Simulation summary

| Formula | Space group | System | experiment | Method | Remark | Result |
|---|---|---|---|---|---|---|
| ScNb2GeC | Cmcm | spin-orbit: if heavy | - | r²SCAN | - | ρ(300 K) for 8 nm × 8 nm wire (r2SCAN, SOC-corrected where applicable) 32.1 μΩ-cm |
| K2SnSi3O9·H2O | P21/c | - | - | HSE06 | - | calculated bandgap 5.98 eV |
| β-gallium(II) telluride | - | carriers: electrons | - | a model fitted to full electron-phonon transport (PBEsol, on bands fitted to HSE06's, with spin-orbit coupling) | - | optimal orientation-averaged n-type S²σ from a model fitted to full e-ph matrix elements 16 μW/(cm K²) |
| V$_{3}$CrAl$_{2}$O$_{12}$ | No. 12 | - | - | r2SCAN+U | without LO-TO splitting | maximum zone-center phonon frequency (no LO-TO splitting) 971 cm⁻¹ |
| Ti3N5 | P4/mmm | - | - | PBEsol | - | formation energy per atom -1.34 eV atom⁻¹ |
| Sn$_{2}$HfO$_{4}$ | No. 135 | temperature: 900, bands: hse06, carriers: holes, doping: 19 | - | phonons at Γ and the response to a field (r2SCAN) | - | static dielectric constant ε$_{s}$ (AMSET input) 15.9; effective polar-optical-phonon (POP) energy 56 meV |
| GaCu$_{32}$Li$_{16}$Ge$_{3}$Si$_{12}$ | No. 229 | - | - | PBEsol | - | magnetization M 0.00 μB per atom |
| La4Ti2W7O27 | Cmmm | - | - | r²SCAN | the magnetic order is undecided | maximum local magnetic moment 0.07 μB; μ_0M_s 0.02 T; magnitude of the spin polarization at the Fermi level 3 %; energy of the lowest non-ferromagnetic order relative to the ferromagnetic state 1 meV per magnetic atom |
| BiAgP$_{2}$Se$_{6}$ | No. 146 | - | - | r²SCAN | - | G 9 GPa; Young's modulus 23 GPa |
| KVWO6 | Cc | - | - | HSEsol | - | formation energy per atom -2.32 eV atom⁻¹ |
| Sr$_{3}$TeO$_{6}$ (strontium orthotellurate) | No. 14 | - | - | HSE06 | - | calculated minimum direct energy gap 5.42 eV; density 5.44 g/cm³; energy relative to the most stable decomposition products -174 meV per atom |
| Nb5As4Se | P-6m2 | spin-orbit: if heavy | - | phonons alone in r2SCAN, at 300 K | - | phonon-limited electrical resistivity at 300 K (r2SCAN, including any spin-orbit correction) 26.92 μΩ-cm; r2SCAN electron mean free path at 300 K, including any spin-orbit correction 12.6 nm |
| ScZn2 | P63/mmc | - | - | PBEsol | - | magnetization M 0.00 μB per atom |
| Mg$_{2}$CaP$_{2}$ | No. 164 | - | - | G0W0 from r2SCAN, before the exciton | - | calculated QP gap E$_{g}$ (G₀W₀, no e–h interaction) 2.63 eV |
| Ta2NbB2 | Cmmm | (131) surface | - | r²SCAN | - | workfunction 3.68 eV |
| WSeS (tungsten sulfoselenide) | No. 186 | carriers: holes | - | full matrix elements in PBEsol, on HSE06's bands | - | hole mobility μ$_{h}$ (full matrix elements) 660 cm²/(V s) |
| GaZnYCaAs$_{2}$O$_{2}$ | No. 160 | - | - | HSE06 with spin-orbit coupling where it matters, at 300 K | - | HSE06 electron DOS mass 0.48 mₑ |
| Sn$_{2}$Ir$_{4}$CaSb$_{10}$ | No. 1 | temperature: 300 | - | r2SCAN+rVV10 | - | κ$_{L}$,c(300 K) from DFT (r2SCAN) + phonon BTE 1.43 W/m·K |
| CrB2 | R-3m | spin-orbit: if heavy | - | r²SCAN | - | ρ(300 K) for 8 nm × 8 nm wire (r2SCAN, SOC-corrected where applicable) 13.6 μΩ-cm |
| Sr3In(BO3)3 | R-3 | - | - | r²SCAN | - | formation energy per atom -2.86 eV atom⁻¹ |
| MgSiF$_{6}$ (magnesium silicofluoride) | No. 149 | - | - | r²SCAN | - | r2SCAN-calculated ε$_{inf}$ 1.98 |
| BaPdP | P21/c | - | - | r2SCAN+rVV10 | - | lattice thermal conductivity along the most conductive direction at 300 K (BTE, r2SCAN) 3.25 W/m·K |
| TmH2 | Fm-3m | - | density = 8.61 g/cm³ (fluorite) | r²SCAN | - | density 8.78 g/cm³; density of states at the Fermi level 0.19 per eV per atom |
| bixbyite indium sesquioxide | No. 206 | - | - | r²SCAN | - | magnetization M 0.00 μB per atom |